Calculated properties

| formula | symmetry | case | method | remark | result | experiment |
|---|---|---|---|---|---|---|
| BeCdZn2TeSe3 | Pm | - | HSE06 | - | theoretical density 5.272 g/cm3; mean NN distance 2.429 Å; unit-cell parameter a 7.048 Å; unit-cell parameter b 4.077 Å; unit-cell edge length c 13.72 Å; conventional unit-cell parameter β 99.94 ° | - |
| GeSeS | #10 | lattice parameters set to PbSeS values | HSE06 | - | theoretical E$_{g}$ 0.9 eV | - |
| carbon | #12 | uniaxial strain ∥ [100]: +0.5% | vdW-DF2 | - | m$_{e}$* 0.47 m₀ | unstrained C (diamond, Fd-3m): electron mass = 0.386 m_e (single crystal, conductivity, time-resolved cyclotron resonance) |
| ordered In$_{0.5}$Ga$_{0.5}$Cl$_{3}$ | #5 | - | RS-DDH | - | theoretical min. direct gap 6.394 eV | - |
| C4H8N10O8 | P-1 | at 1.5 GPa | HSEsol | - | theoretical min. direct gap 3.769 eV; hole conductivity effective mass (directional harmonic mean) 4.292 m₀ | - |
| KLiMoO4 | I-4 | on the lattice of KLiCrO4 | HSE06 | - | mean NN distance 1.909 Å; ⟨d$_{NN}$⟩ (Mo site, 4-fold coordination) 1.753 Å | - |
| SnTiPtSe$_{6}$ | #163 | - | r²SCAN+D3(BJ) | - | formation energy per atom -0.7 eV per atom | - |
| NiIrCu$_{6}$ | #123 | +1% equibiaxial strain in (001) | LDA | - | D(E) averaged from about 0.2 eV below to about 0.2 eV above E$_{F}$ 0.694 states/eV per atom | - |
| HfZr2Se6 | P-31c | - | rev-vdW-DF2 | doubtful: the gap is so narrow that the bands may be inverted | hole conductivity effective mass (directional harmonic mean) 0.280 m₀ | - |
| VZrS$_{2}$Se$_{2}$ | #164 | - | HSE06 | - | magnetic moment per atom 0.2 μB/atom | - |
| NdS$_{3}$ | #63 | - | BEEF-vdW | - | D(E) averaged from about 0.2 eV below to about 0.2 eV above E$_{F}$ 0.308 states/eV per atom; spin polarization near the Fermi level 40.87 %; maximum spin magnetic moment on a single atom 2.883 μB | - |
| GeSi8C | R3m | - | GFN1-xTB (tight binding) | - | average volume per atom 20 A^3/atom | - |